Calculated properties

formula & space group & measured & functional & result \\
\hline
AlFeO4V & Imma, No. 74 & - & HSE & calculated least direct gap 1.14 eV \\
Rb2WSb6O18(IO3)2 & P-3m1 & - & HSE06+D3 & calculated least direct gap 4.22 eV; density 5.75 g/cm³ \\
BeMg15O16 & P4_2/nmc, No. 137 & - & r²SCAN0 & calculated least direct gap 4.31 eV; density 2.46 g/cm³; energy above competing phases 447 meV/atom \\
Be2CuGaHgTe5 & C222_1, No. 20 & - & HSE & calculated least direct gap 1.51 eV; calculated band gap with spin-orbit coupling 1.19 eV \\
cubic InN & - & band gap 0.61 eV (zincblende, direct), density 6.97 g/cm³ (cubic, X-ray) & HSE & calculated least direct gap 0.50 eV; calculated band gap with spin-orbit coupling 0.50 eV; density 6.91 g/cm³; energy above competing phases 90 meV/atom \\
MgO2V & P4/m, No. 83 & - & HSE & calculated least direct gap 2.89 eV; density 4.62 g/cm³; energy above competing phases 7 meV/atom \\
Ga2Ni7O10 & P-1, No. 2 & - & HSE & calculated least direct gap 4.11 eV; density 6.53 g/cm³; energy above competing phases 61 meV/atom \\
Cs5Cu2In2ReSe10 & C2/c, No. 15 & - & HSE & calculated least direct gap 0.89 eV; calculated band gap with spin-orbit coupling 0.87 eV \\
LaOSbZn & R-3m, No. 166 & - & HSE & calculated least direct gap 0.97 eV; calculated band gap with spin-orbit coupling 0.64 eV; density 6.41 g/cm³; energy above competing phases 81 meV/atom \\
Se4Sn3Sr & Pm, No. 6 & - & HSE & calculated least direct gap 0.96 eV; calculated band gap with spin-orbit coupling 0.84 eV \\
Al4CuGe4P7 & F-43m, No. 216 & - & r²SCAN+rVV10 & calculated least direct gap 0.30 eV \\
ZnGaOF3 & Pmn21 & - & HSE & calculated least direct gap 4.50 eV; calculated band gap with spin-orbit coupling 4.50 eV \\
AgAl5S3Se5 & P-43m, No. 215 & - & HSE & calculated least direct gap 2.29 eV; calculated band gap with spin-orbit coupling 2.18 eV; density 4.23 g/cm³; energy above competing phases 31 meV/atom \\
Cu2PbS4Si & Pmn2_1, No. 31 & Cu2PbS4Si (α, trigonal): band gap 1.69 eV, density 5.0664 g/cm³ (calculated from X-ray cell) & HSE & calculated least direct gap 2.54 eV; calculated band gap with spin-orbit coupling 1.67 eV; density 4.87 g/cm³; energy above competing phases 22 meV/atom \\
K4Ta2Se9 & P-1 & - & r²SCAN & calculated least direct gap 1.81 eV \\
HfO6TaY & P2_12_12_1, No. 19 & - & HSE & calculated least direct gap 5.90 eV; density 8.06 g/cm³; energy above competing phases 24 meV/atom \\